Q: What does r2SCAN+rVV10 give for substitutional N on the O site at the (101)-oriented head-to-tail 90° domain wall of tetragonal PbTiO3 (q = -1, defect site (0.5, 0, 0.5) in the nonpolar parent cell, 89 Å² of wall per defect) (remark: not checked against measurements; the periodic cell distorts the wall's potential step; uncorrected for its images' field, which can attract the wall; a lower bound)?
A: The largest overall uphill energy for the domain wall to get past the defect, easier of the two directions is 0.097 eV and the overall barrier to wall passage through the defect, higher-barrier direction is 0.139 eV.